First-principles data

Calculations on thermal ALD of Ru on Ru(0001) using Ru(Me-amd)2(CO)2 and N2O (doses: 10 Pa for 2 s then 100 Pa for 10 s, with 5 s purges, Me-amd: N,N'-dimethylacetamidinate) with a mean-field microkinetic model on rev-vdW-DF2 (worse than guessing on published processes) (remark: this model missed its lab check; the model has no sink for the precursor's carbon, so any that stays limits growth; self-limited growth) yield a net GPC (Ru, 300 °C) of 3.8 atoms/nm² and a net GPC (Ru, 400 °C) of 4.5 atoms/nm².